Simulation summary

crystal, case, theory, remark, NQCC C_Q for ¹⁷O [MHz], η_Q
underdense amorphous InGaZnO4 of density 4.75 g/cm³, "O atom (bonded to 2 Ga and 1 Zn; 2.72 Å from the defect) at interstitial H (charge -1; as H on metal; nearest metals Ga at 1.6 Å, Ga at 3.3 Å, Zn at 3.5 Å, Zn at 3.5 Å and Ga at 3.6 Å)", DFT (r2SCAN), such values missed their lab check; a learned potential made the glass; usually not the lowest form at this charge; includes a lasting rearrangement of the glass, 5.59, 0.40